Computed values

hexagonal BaIr2Ga9 (space group #191), Pt on the Ir site (Pt_Ir), 1/4 substitution | PBEsol | energy of substitution: 0.19 eV